DFT results

Calculations on As substituting for Sn in V3Sn (P4/mmm) (1 in 8) with HSEsol yield a near-Fermi-level density of states (DOS, window half-width ≈ 0.4 eV) of 0.628 states/eV per atom. With HSE12s, we obtain for a neutral In vacancy defect (site 1 of 4) in In9Mg2Sr (P4/mmm) (calculated in a cell of 24 atoms) a near-Fermi-level density of states (DOS, window half-width ≈ 0.4 eV) of 0.391 states/eV per atom. Calculations on a neutral Ni vacancy defect in CuAgNiCo5 (P2) (calculated in a cell of 32 atoms) with DFT-r2SCAN yield a near-Fermi-level density of states (DOS, window half-width ≈ 0.4 eV) of 0.810 states/eV per atom, a spin polarisation in the vicinity of the Fermi level of -67.25 %, a total magnetic moment per cell of 40.47 μB and a maximum local spin moment of 2.070 μB. Calculations on a neutral Se vacancy (next to 2 Sn and 1 Ta) in ZrTaSn2Se8 (P2/m) (36-atom cell) with r²SCAN+D3(BJ) yield a near-Fermi-level density of states (DOS, window half-width ≈ 0.4 eV) of 0.168 states/eV per atom. With r²SCAN+rVV10, we obtain for FeV11 (C2/m) a near-Fermi-level density of states (DOS, window half-width ≈ 0.4 eV) of 1.298 states/eV per atom. Calculations on Sb substituting for Ni in NiV3 (Pm-3n) (1/8 substitution) with DFT-HSE06 yield a near-Fermi-level density of states (DOS, window half-width ≈ 0.4 eV) of 0.699 states/eV per atom. With DFT-PBEsol, we obtain for Zn2PdMg5 (Fmmm) a near-Fermi-level density of states (DOS, window half-width ≈ 0.4 eV) of 0.310 states/eV per atom. Calculations on neutral Pd on the Sn site in SnPdZr (P6_3/mmc) (calculated in a cell of 36 atoms) with DFT-r2SCAN yield a near-Fermi-level density of states (DOS, window half-width ≈ 0.4 eV) of 0.511 states/eV per atom. With AM05, we obtain for a neutral Ti vacancy defect (next to 1 Co, 5 Pt, 5 Si and 4 Ti) in Pt3CoTi4Si4 (Pm) (calculated in a cell of 24 atoms) a near-Fermi-level density of states (DOS, window half-width ≈ 0.4 eV) of 0.686 states/eV per atom. With DFT-PBEsol, we obtain for neutral interstitial F in TcCs2F6 (P-3m1) (calculated in a cell of 27 atoms) a near-Fermi-level density of states (DOS, window half-width ≈ 0.4 eV) of 0.797 states/eV per atom. With DFT-HSE06, we obtain for Ru4Hf3Ge (Pmmm) a near-Fermi-level density of states (DOS, window half-width ≈ 0.4 eV) of 0.102 states/eV per atom. With DFT-r2SCAN, we obtain for cubic perovskite SrFeO3 (Pm-3m) a near-Fermi-level density of states (DOS, window half-width ≈ 0.4 eV) of 0.163 states/eV per atom, a spin polarisation in the vicinity of the Fermi level of 11.45 % and a maximum local spin moment of 3.294 μB. Measurements on it find an ordered moment of 2.7 μB (perovskite, for Fe, 77 K, helical spin structure). Calculations on Mo substituting for Al in NiAs-type AlP (P63/mmc) (1 in 24) with DFT-PBEsol yield a near-Fermi-level density of states (DOS, window half-width ≈ 0.4 eV) of 0.224 states/eV per atom, a spin polarisation in the vicinity of the Fermi level of 8.49 %, a total magnetic moment per cell of 2.295 μB and a maximum local spin moment of 1.212 μB. Calculations on WSrO3 (Imma) with DFT-HSE06 yield a near-Fermi-level density of states (DOS, window half-width ≈ 0.4 eV) of 0.251 states/eV per atom. With DFT-HSE06, we obtain for a neutral O interstitial in Nb4B2SnGe (P-6m2) (32-atom cell) a near-Fermi-level density of states (DOS, window half-width ≈ 0.4 eV) of 0.356 states/eV per atom. With DFT-PBEsol, we obtain for Mn2Pt3Co4 (C2/m) a near-Fermi-level density of states (DOS, window half-width ≈ 0.4 eV) of 1.366 states/eV per atom, a spin polarisation in the vicinity of the Fermi level of -11.89 %, a maximum phonon frequency at Γ (simulation cell) of 268.8 cm⁻¹ and a maximum local spin moment of 3.002 μB. Calculations on neutral interstitial Pd in Ag5PdBa6 (C2/m) (calculated in a cell of 36 atoms) with DFT-PBEsol yield a near-Fermi-level density of states (DOS, window half-width ≈ 0.4 eV) of 0.700 states/eV per atom. Calculations on Al substituting for Ta in 2H-TaSe2 (P63/mmc) (1 in 8) with rev-vdW-DF2 (remark: doubtful: the cells may differ in a second way, such as a distortion that only some of them made, so their differences needn't come from the stated change) yield a near-Fermi-level density of states (DOS, window half-width ≈ 0.4 eV) of 0.585 states/eV per atom. Calculations on a neutral Si vacancy defect (site 1 of 3) in Cu4Ca2Si3P (P4mm) (calculated in a cell of 30 atoms) with HSE12s yield a near-Fermi-level density of states (DOS, window half-width ≈ 0.4 eV) of 0.218 states/eV per atom. With SCAN+rVV10, we obtain for Au2SbF8 (C2/m) a near-Fermi-level density of states (DOS, window half-width ≈ 0.4 eV) of 0.059 states/eV per atom. With DFT-r2SCAN, we obtain for Sn2TaHf2Se10 (C2/m) a near-Fermi-level density of states (DOS, window half-width ≈ 0.4 eV) of 0.174 states/eV per atom. With DFT (LDA), we obtain for neutral Ti on the Co site in Al3Co2Ti3 (P-62m) (calculated in a cell of 24 atoms) a near-Fermi-level density of states (DOS, window half-width ≈ 0.4 eV) of 0.807 states/eV per atom. Calculations on a neutral interstitial B atom in CrNb2 (I4/mmm) (calculated in a cell of 27 atoms) with DFT-PBEsol yield a near-Fermi-level density of states (DOS, window half-width ≈ 0.4 eV) of 0.928 states/eV per atom. With DFT-r2SCAN, we obtain for ZrNbN2 (P63mc) a near-Fermi-level density of states (DOS, window half-width ≈ 0.4 eV) of 0.365 states/eV per atom. With v2-sregTM, we obtain for a neutral Ge vacancy defect in Zr3Ge2 (P4/mbm) (calculated in a cell of 30 atoms) a near-Fermi-level density of states (DOS, window half-width ≈ 0.4 eV) of 0.811 states/eV per atom. With DFT-r2SCAN, we obtain for a neutral Fe-on-Ni antisite in MnFe2Ni (P-6m2) (36-atom cell) a near-Fermi-level density of states (DOS, window half-width ≈ 0.4 eV) of 0.899 states/eV per atom, a spin polarisation in the vicinity of the Fermi level of -62.89 % and a maximum local spin moment of 3.585 μB. With WC, we obtain for Cu substituting for Au (6-fold site) in Ni3Au3Te8 (R-3m) (1 in 6) a near-Fermi-level density of states (DOS, window half-width ≈ 0.4 eV) of 0.646 states/eV per atom. With DFT-PBEsol, we obtain for Sn8IrCa2 (P4/mmm) a near-Fermi-level density of states (DOS, window half-width ≈ 0.4 eV) of 0.385 states/eV per atom. With DFT-r2SCAN, we obtain for F substituting for N (site 1 of 2) in β-tantalum heminitride (1/9 substitution) a near-Fermi-level density of states (DOS, window half-width ≈ 0.4 eV) of 0.426 states/eV per atom. Calculations on Mo substituting for Hf in Pd4Hf3 (R-3) (1/12 substitution) with DFT-HSE06 yield a near-Fermi-level density of states (DOS, window half-width ≈ 0.4 eV) of 0.443 states/eV per atom. Calculations on a neutral Pt vacancy defect (site 1 of 4) in Zn2CuPt9 (P4/mmm) (calculated in a cell of 48 atoms) with DFT-HSE06 yield a near-Fermi-level density of states (DOS, window half-width ≈ 0.4 eV) of 0.592 states/eV per atom. With DFT-HSE06, we obtain for a neutral interstitial H atom in Ag7Pd2Ca3 (C2/m) (calculated in a cell of 36 atoms) a near-Fermi-level density of states (DOS, window half-width ≈ 0.4 eV) of 0.319 states/eV per atom.